DFT results

Crystal	Symmetry	Method	Result
Na2TaO3	C2/m, #12	PET-OMat-S (machine-learned potential)	Hill shear modulus 55.76 GPa; E_Hill 138.3 GPa; Poisson's ratio (Voigt–Reuss–Hill average) 0.240; longitudinal sound velocity vl (polycrystalline) 5.083 km/s; polycrystalline shear wave velocity 2.972 km/s; elastic-constant Debye temperature TD 427.9 K
Rb2PbGeO4	C2, #5	PBEsol	atomic volume 21.2 Å³/atom
MnFeP2	Pmn21, #31	AM05	net magnetization 0.20 Bohr magnetons per atom
Ru6MoSi6	P6/mmm	PET-OMat-S (machine-learned potential)	atomic volume 14.3 Å³/atom